Q: What does HSE06 give for CsSbTeO6 in P312, no. 149?
A: The ΔHf is -1.36 eV/atom.

Task: estimate the HSE06 result for KScO2 in R-3m, no. 166.
Answer: net spin moment 0.00 μB/atom

Q: What does r2SCAN give for V3SiN in Cmcm?
A: The density is 5.76 g/cc, the signed distance to the hull of all other phases (positive above) is 31 meV per atom, the cohesive energy of the solid is 5.60 eV/atom and the D(EF) is 0.54 per eV per atom.

Q: What does the study of doping limits (r2SCAN+rVV10, against HSE06's band edges) give for Sr2ZnAsN in P21/m, no. 11?
A: The n-type dopability limit below the conduction-band minimum (CBM) is -0.09 eV, the p-type Fermi level limit above Ev is -0.20 eV and the larger of the doping-limit offsets EC − E_lim(n) and E_lim(p) − EV is -0.09 eV.

Task: estimate the r2SCAN result for the (10-2) surface of Ta6W3Re in P21/m.
Answer: γ_surf 3.01 J m-2

Task: estimate the r2SCAN+rVV10 result for the (100) surface of Ba7SrTi8O24 in I4mm, no. 107 (remark: about 1.1 eV more on a face of like energy).
Answer: χ (semilocal DFT) 3.37 eV and ionisation energy I at the semilocal level 5.61 eV

Q: What does r2SCAN give for a neutral O vacancy defect in ordered Hf0.5Zr0.5O2 in P21, no. 4?
A: The change in net magnetic moment per vacancy is 0.00 Bohr magnetons.

Task: estimate the r2SCAN result for the (100) surface of YAlO3 in Pnma.
Answer: γ_surf 1.68 J m-2

Q: What does r2SCAN give for a neutral Zn vacancy in MgZnSeS in P3m1 (Zn-rich)?
A: The ΔEf is 4.23 eV.

Q: What does r2SCAN give for Cu63Sn in Fm-3m, no. 225?
A: The net spin moment is 0.00 μB/atom.

Q: What does r2SCAN+rVV10 give for the (111) surface of Zr3Ge2 in P4/mbm, no. 127?
A: The E_vac − EF is 4.14 eV.

Q: What does r2SCAN+D4 give for Th2GeI2 in R-3m?
A: The density is 7.45 g/cc, the signed distance to the hull of all other phases (positive above) is -116 meV per atom and the D(EF) is 0.38 per eV per atom.